{"compound": "SrRuIrSi2", "space_group": "I-4m2", "method": "DFT (PBEsol)", "electronic density of states near the Fermi level (within about 0.2 eV) [states/eV per atom]": 0.450, "Voigt–Reuss–Hill shear modulus [GPa]": 80.93, "E_VRH [GPa]": 195.4, "elastic stiffness c11 [GPa]": 251.3, "elastic stiffness c12 [GPa]": 97.50, "elastic stiffness c13 [GPa]": 58.83}
{"compound": "Ta2CrIr", "space_group": "P4/mmm", "system": "(001)-plane biaxial strain: -2.4%", "method": "hybrid DFT (HSE06)", "electronic density of states near the Fermi level (within about 0.2 eV) [states/eV per atom]": 0.386, "mean Fermi speed [10⁵ m/s]": 4.501}
{"compound": "LaNiBN", "space_group": "P4/nmm", "method": "hybrid DFT (HSE06)", "electronic density of states near the Fermi level (within about 0.2 eV) [states/eV per atom]": 0.293}
{"compound": "Hf2TiN2", "space_group": "R-3m", "system": "+3.38% shear, axes [0001] and [1-100]", "method": "DFT (r2SCAN)", "remark": "doubtful: the average over energy may be far from the value at the Fermi level itself, and can even change the other way", "electronic density of states near the Fermi level (within about 0.2 eV) [states/eV per atom]": 0.412}
{"compound": "TaV2SiC4", "space_group": "P3m1", "system": "(10-10)-plane biaxial strain: -2%", "method": "hybrid DFT (HSE06)", "electronic density of states near the Fermi level (within about 0.2 eV) [states/eV per atom]": 0.402, "strain energy Es [meV per atom]": 11.53, "mean biaxial stress (tension positive) [GPa]": -8.109}
{"compound": "SrCu4As2", "space_group": "R-3m", "method": "DFT (r2SCAN)", "electronic density of states near the Fermi level (within about 0.2 eV) [states/eV per atom]": 0.202}
{"compound": "TiMo2Si2C5", "space_group": "P3m1", "method": "DFT (LDA)", "electronic density of states near the Fermi level (within about 0.2 eV) [states/eV per atom]": 0.353}
{"compound": "ZnZrIrNi", "space_group": "F-43m", "method": "r²SCAN-L", "electronic density of states near the Fermi level (within about 0.2 eV) [states/eV per atom]": 0.649, "mean Fermi speed [10⁵ m/s]": 4.232}
{"compound": "CuInSn", "space_group": "F-43m", "method": "DFT (LDA)", "electronic density of states near the Fermi level (within about 0.2 eV) [states/eV per atom]": 0.376, "mean Fermi speed [10⁵ m/s]": 11.68}
{"compound": "ordered LaIn0.5Ga0.5", "space_group": "P4/mmm", "method": "DFT (PBEsol)", "electronic density of states near the Fermi level (within about 0.2 eV) [states/eV per atom]": 0.612, "mean Fermi speed [10⁵ m/s]": 3.262, "Voigt–Reuss–Hill shear modulus [GPa]": 24.69, "E_VRH [GPa]": 64.58, "elastic stiffness c11 [GPa]": 72.24, "elastic stiffness c12 [GPa]": 47.31}
{"compound": "IrRh3", "space_group": "Pmmm", "method": "hybrid DFT (HSE06)", "electronic density of states near the Fermi level (within about 0.2 eV) [states/eV per atom]": 0.876, "mean Fermi speed [10⁵ m/s]": 5.862}
{"compound": "Sc2GaC", "space_group": "R3m", "method": "rMS-RPBEl", "electronic density of states near the Fermi level (within about 0.2 eV) [states/eV per atom]": 0.505, "mean Fermi speed [10⁵ m/s]": 3.199}
{"compound": "InGa3N3Sb", "space_group": "Pm", "method": "hybrid DFT (HSE06)", "remark": "doubtful", "electronic density of states near the Fermi level (within about 0.2 eV) [states/eV per atom]": 0.119}
{"compound": "BaMgCu2", "space_group": "R-3m", "method": "DFT (r2SCAN)", "electronic density of states near the Fermi level (within about 0.2 eV) [states/eV per atom]": 0.557, "mean Fermi speed [10⁵ m/s]": 5.459}
{"compound": "PbSi3", "space_group": "P-4m2", "method": "DFT (LDA)", "electronic density of states near the Fermi level (within about 0.2 eV) [states/eV per atom]": 0.062}
{"compound": "Co2Zn2Ge", "space_group": "P-3m1", "system": "uniaxial strain ε = -2.4% along [11-20]", "method": "DFT (r2SCAN)", "electronic density of states near the Fermi level (within about 0.2 eV) [states/eV per atom]": 0.578, "strain energy Es [meV per atom]": 4.082, "uniaxial stress (tension positive) [GPa]": -3.954}
{"compound": "hcp aluminium", "space_group": "P63/mmc", "system": "+2.4% shear, axes [1-100] and [0001]", "method": "DFT (r2SCAN)", "electronic density of states near the Fermi level (within about 0.2 eV) [states/eV per atom]": 0.387, "mean Fermi speed [10⁵ m/s]": 15.06, "strain energy Es [meV per atom]": 1.481, "shear stress component [GPa]": 0.854}
{"compound": "SrZn3O4", "space_group": "Pm-3m", "method": "DFT (PBEsol)", "electronic density of states near the Fermi level (within about 0.2 eV) [states/eV per atom]": 0.181, "Voigt–Reuss–Hill shear modulus [GPa]": 70.00, "E_VRH [GPa]": 180.3, "elastic stiffness c11 [GPa]": 237.6, "elastic stiffness c12 [GPa]": 93.40, "elastic stiffness c44 [GPa]": 68.63}
{"compound": "Rh3In2S2", "space_group": "R-3m", "method": "DFT (PBEsol)", "electronic density of states near the Fermi level (within about 0.2 eV) [states/eV per atom]": 0.456}
{"compound": "SrMg5", "space_group": "F-43m", "method": "DFT (PBEsol)", "electronic density of states near the Fermi level (within about 0.2 eV) [states/eV per atom]": 0.556, "free-carrier plasma energy averaged over all directions [eV]": 5.097, "direction-averaged resistivity scaling figure of merit (ρ0λ) [10⁻¹⁶ Ω m²]": 14.49}
{"compound": "Hf2Nb5", "space_group": "R-3m", "method": "DFT (LDA)", "electronic density of states near the Fermi level (within about 0.2 eV) [states/eV per atom]": 1.526}
{"compound": "LaRu2GeP", "space_group": "I4mm", "system": "+2% biaxial strain in the (001) plane", "method": "DFT (PBEsol)", "electronic density of states near the Fermi level (within about 0.2 eV) [states/eV per atom]": 0.419, "strain energy Es [meV per atom]": 12.99, "mean biaxial stress (tension positive) [GPa]": 6.034}
{"compound": "W3Mo", "space_group": "Cmmm", "system": "on the lattice of W3Cr", "method": "hybrid DFT (HSE06)", "electronic density of states near the Fermi level (within about 0.2 eV) [states/eV per atom]": 0.348, "mean Fermi speed [10⁵ m/s]": 8.637}
{"compound": "LiZn2GaPb", "space_group": "I-4m2", "system": "on the lattice of LiZn2GaAl", "method": "r²SCAN+SOC", "electronic density of states near the Fermi level (within about 0.2 eV) [states/eV per atom]": 0.173}
{"compound": "SrAu2PdGe", "space_group": "Imm2", "method": "r²SCAN+SOC", "electronic density of states near the Fermi level (within about 0.2 eV) [states/eV per atom]": 0.448}
{"compound": "TiIrRhAl6", "space_group": "P4mm", "method": "DFT (r2SCAN)", "electronic density of states near the Fermi level (within about 0.2 eV) [states/eV per atom]": 0.517}
{"compound": "ZrTaAg", "space_group": "P4/nmm", "method": "AM05", "electronic density of states near the Fermi level (within about 0.2 eV) [states/eV per atom]": 0.877}
{"compound": "Au2PSe4", "space_group": "I-42m", "method": "r²SCAN+rVV10+SOC", "electronic density of states near the Fermi level (within about 0.2 eV) [states/eV per atom]": 0.650}
{"compound": "Au2In", "space_group": "I4/mmm", "system": "fixed Au2Al cell", "method": "DFT (LDA)", "electronic density of states near the Fermi level (within about 0.2 eV) [states/eV per atom]": 0.232, "mean Fermi speed [10⁵ m/s]": 12.42}
{"compound": "CrB-type yttrium monosilicide", "method": "DFT (PBEsol)", "electronic density of states near the Fermi level (within about 0.2 eV) [states/eV per atom]": 0.533, "mean Fermi speed [10⁵ m/s]": 4.211}
{"compound": "Nb2Pd", "space_group": "Fmmm", "method": "DFT (LDA)", "electronic density of states near the Fermi level (within about 0.2 eV) [states/eV per atom]": 0.685, "mean Fermi speed [10⁵ m/s]": 5.221}
{"compound": "PtCu2Al2", "space_group": "Cm", "method": "DFT (PBEsol)", "electronic density of states near the Fermi level (within about 0.2 eV) [states/eV per atom]": 0.261, "Voigt–Reuss–Hill shear modulus [GPa]": 63.24, "E_VRH [GPa]": 168.1, "free-carrier plasma energy averaged over all directions [eV]": 5.889, "direction-averaged resistivity scaling figure of merit (ρ0λ) [10⁻¹⁶ Ω m²]": 12.35, "Poisson's ratio (Voigt–Reuss–Hill average)": 0.329}